We ran r²SCAN+rVV10 on a Th<sub>2</sub>Zn<sub>2</sub>Te(0001) slab [R-3m] and found that its surface energy is 1.22 J m-2.
We ran r²SCAN+rVV10 on a CdIn<sub>2</sub>SiAs<sub>4</sub>(101) slab [I-42m] and found that its surface energy is 0.87 J m-2.
When a BaHgO<sub>2</sub>(01-12) slab [R-3m] is calculated with r²SCAN, the surface energy is 0.30 J m-2.
When a MgTeO<sub>4</sub>(110) slab [P2/c] is calculated with r²SCAN, the surface energy is 1.23 J m-2.
We ran r²SCAN+rVV10 on the (02-1) surface of CuS2Br6 [P-1] and found that its surface energy is 0.18 J m-2.
When a Hf<sub>2</sub>CuSi<sub>4</sub>(171) slab [Cmcm] is calculated with r²SCAN, the surface energy is 1.79 J m-2.
When the (10-14) surface of Th2CN [R-3m] is calculated with r²SCAN, the surface energy is 0.98 J m-2.
When a Ba<sub>3</sub>In<sub>2</sub>O<sub>6</sub>(101) slab [I4/mmm] is calculated with r²SCAN+rVV10, the surface energy is 0.93 J m-2.